First-principles data

According to G0W0@ωB97X-D3(BJ)//ωB97X-D3(BJ), gaseous SiH(OMe)3 (name: trimethoxysilane) (remark: not checked against measurements) has a binding energy of occupied level 12 (counted from the highest, with levels of like energy grouped) of 22.5 eV, a binding energy of occupied level 13 (counted from the highest, with levels of like energy grouped) of 23.0 eV, a binding energy of occupied level 14 (counted from the highest, with levels of like energy grouped) of 31.1 eV and a binding energy of occupied level 15 (counted from the highest, with levels of like energy grouped) of 31.9 eV.

At the G0W0@ωB97X-D3(BJ)//ωB97X-D3(BJ) level, gaseous n-C3F7I (name: heptafluoro-1-iodopropane) (remark: not checked against measurements) shows a binding energy of occupied level 12 (counted from the highest, with levels of like energy grouped) of 20.6 eV, a binding energy of occupied level 13 (counted from the highest, with levels of like energy grouped) of 21.4 eV, a binding energy of occupied level 14 (counted from the highest, with levels of like energy grouped) of 22.5 eV, a binding energy of occupied level 15 (counted from the highest, with levels of like energy grouped) of 23.3 eV, a binding energy of occupied level 16 (counted from the highest, with levels of like energy grouped) of 24.7 eV and a binding energy of occupied level 17 (counted from the highest, with levels of like energy grouped) of 26.7 eV.

At the G0W0@ωB97X-D3(BJ)//ωB97X-D3(BJ) level, gaseous SiMe3(iPr) (name: isopropyltrimethylsilane) (remark: not checked against measurements) shows a binding energy of occupied level 12 (counted from the highest, with levels of like energy grouped) of 22.0 eV, a binding energy of occupied level 13 (counted from the highest, with levels of like energy grouped) of 22.8 eV and a binding energy of occupied level 14 (counted from the highest, with levels of like energy grouped) of 24.6 eV.